According to LDA, a neutral S vacancy (site 3 of 6) in CdZn7S6Te2 (space group P3m1) (48-atom cell, from the pure elements) (remark: doubtful: it includes the strain energy of another functional's geometry) has a defect formation energy of 4.00 eV.

At the LDA level, a neutral Mo vacancy in VMo4Ge3 (space group C2/c) (32-atom cell) shows a near-Fermi-level density of states (DOS, window half-width ≈ 0.4 eV) of 0.664 states/eV per atom.

According to HSEsol, Li substituting for Ta in Ta2N (space group P-31m) (1 in 18) has a near-Fermi-level density of states (DOS, window half-width ≈ 0.4 eV) of 0.237 states/eV per atom.

At the WC level, a sheet of TiBi (space group P4/nmm) (3 layers) shows a near-Fermi-level density of states (DOS, window half-width ≈ 0.2 eV) of 0.809 states/eV per atom.